r2SCAN run on Li5CoNi2Si4 in P-3m1, no. 164 finished: net spin moment = 0.00 μB per atom
derived from the RPA on formation and cohesion (on PBEsol's orbitals) run on LaYO3 in Cm, no. 8 finished: ΔE_f per O atom (RPA) = -6.14 eV
r2SCAN+U run on FeAl3O6 in Pna21 finished: maximum local magnetic moment = 3.85 Bohr magnetons, volume magnetization μ_0M = 0.00 T, energy of the lowest non-ferromagnetic order relative to the ferromagnetic state = -50 meV per magnetic atom
r2SCAN+U run on FeO in I41/acd finished: calculated direct gap E_g^dir = 1.62 eV
r2SCAN run on ThO(CN2) in C2/m finished: formation energy = -1.71 eV per atom
r2SCAN run on Ba3Ge15Si8 in Pm-3n, no. 223 finished: net spin moment = 0.00 μB per atom
r2SCAN run on Ca2NiSi2 in Cmcm, no. 63 finished: bulk elastic modulus = 64 GPa
r2SCAN run on SmAu2Ge2 in I4/mmm finished: ρ_calc = 11.38 g/cm^3, electronic density of states at the Fermi level N(E_F) = 0.25 per eV per atom
r2SCAN run on Sc2Rh3Ir3B in Fmm2, no. 42, non-spin-polarized finished: volume per atom = 14.2 Å^3/atom
HSE06 run on RbTl2InF6 in R-3, no. 148 finished: formation energy = -2.39 eV per atom
PBEsol+DMFT at 600 K with a fixed double counting, paramagnetic run on LuMn5Bi6 in C2/m, no. 12, double counting: fixed, kelvin: 600 finished: paramagnetic DMFT band gap = 0.0 eV, largest persistent on-site moment along one axis in the paramagnetic DMFT solution = 3.7 Bohr magnetons, largest equal-time local moment along one axis in DMFT = 3.81 Bohr magnetons
r2SCAN run on NaCaScF6 in P3, no. 143 finished: ρ_calc = 3.67 g/cm^3, cohesive energy per atom = 5.34 eV per atom